## orthorhombic PbCdSSe (space group Pmm2, orthorhombic)
LDA results
lowest ω_opt(Γ) (< 0 if imaginary): 26.15 cm-1

## HSnPSe3, 2D sheet
LAK results
conduction band minimum below the vacuum level: 3.74 eV

## trigonal ordered AlAs0.5Sb0.5 (space group P3m1, trigonal)
PBE+D2 results
electron band mass: 0.10 m_e

## hexagonal ScC2 (space group P6/mmm, hexagonal), with the lattice vectors of ScB2
r2SCAN results
calculated band gap E_g: 0.00 eV

## monoclinic TcReB4 (space group C2/m, monoclinic), (001) plane strained biaxially by +1.5%
PBEsol results
calculated band gap E_g: 0.00 eV

## Ta4WC5 (space group R-3m)
PBEsol results
E_form: -0.50 eV atom⁻¹

## orthorhombic Y2PF3 (space group Cmmm, orthorhombic), pressurized to 4 GPa
r2SCAN results
unit-cell parameter a: 7.857 Å
cell length b: 8.503 Å
unit cell dimension c: 4.049 Å
calculated density: 3.263 g cm⁻³
average distance from each atom to its closest neighbor: 2.232 Å
minimum first-shell coordination distance d_min of F: 2.135 Å

## orthorhombic CrV2Mg2O8 (space group Cmce, orthorhombic)
r2SCAN results
largest local spin magnetic moment μ_spin: 3.420 μ_B

## VMoSe2Te2 (space group P-6m2)
r²SCAN+rVV10 results
net magnetic moment μ: 0.17 Bohr magnetons per atom

## CrFeCoCd (space group F-43m)
PET-OMat-S (machine-learned potential) results
K_0: 133 GPa

## cubic MnAgF3 (space group Pm-3m, cubic)
PBE results
remark: not the ground state
calculated band gap E_g: 0.00 eV

## monoclinic ScSrC4 (space group C2/m, monoclinic)
PBEsol results
average distance from the Sc site to its 10 nearest neighbors: 2.489 Å

## rock-salt ZnO (space group Fm-3m), +0.5% biaxial strain in the (001) plane
PBEsol results
calculated band gap E_g: 0.76 eV
experimental value: unstrained ZnO (hexagonal): band gap = 3.3 eV (298 K, direct, approximate)

## rhombohedral ordered In0.5Al0.5Te (space group R-3m, rhombohedral), [11-20] axis strained uniaxially by -1.2%
PBEsol results
volume per atom: 27.9 Å³ per atom

## Er2CuAl3 (space group R-3m), +1.6% uniaxial strain along [0001]
LDA results
⟨ε_⊥⟩: -0.312 %

## trigonal ordered CdS0.5Se0.5 (space group P3m1, trigonal), ordered P3m1 structure with 33% unlike-atom pairs
PBEsol results
E_form: -0.60 eV atom⁻¹

## orthorhombic TiSi2O6 (space group C222, orthorhombic), ordered C222 structure with 67% unlike-atom pairs
MACE-MPA-0 (machine-learned potential) results
volume per atom: 15.9 Å³ per atom

## tetragonal AlGa2PAs2 (space group I-4m2, tetragonal)
PET-OMAD-S (machine-learned potential) results
E_form: -0.37 eV atom⁻¹

## cubic ruthenium (space group Fm-3m, cubic)
AM05 results
K_0: 347 GPa
experimental value: Ru (phase not stated): bulk modulus = 314.7 GPa (single crystal, 73 K, Reuss value from single-crystal elastic constants)

## orthorhombic NiRuGe2 (space group Pmn21, orthorhombic)
PBEsol results
calculated band gap E_g: 0.00 eV

## monoclinic VTa3N4O4 (space group Cm, monoclinic)
r2SCAN results
E_form: -1.97 eV atom⁻¹

## orthorhombic ZrSi2O6 (space group C222, orthorhombic), [010] axis strained uniaxially by -3%
PET-OMat-S (machine-learned potential) results
volume per atom: 17.3 Å³ per atom

## orthorhombic AlGaInSb3 (space group Imm2, orthorhombic), [001] axis strained uniaxially by -1%
PBEsol results
unit-cell parameter a: 4.449 Å
cell length b: 4.457 Å
unit cell dimension c: 18.51 Å
calculated density: 5.219 g cm⁻³
average distance from each atom to its closest neighbor: 2.687 Å
minimum first-shell coordination distance d_min of Ga: 2.662 Å

## tetragonal ordered Zr0.25Ti0.75O2 (space group P-4m2, tetragonal), [110] axis strained uniaxially by +1.5%
rigid-ion Morse (force field) results
strain energy per atom: 1.822 meV per atom
axial stress under uniaxial loading (tensile positive): 3.196 GPa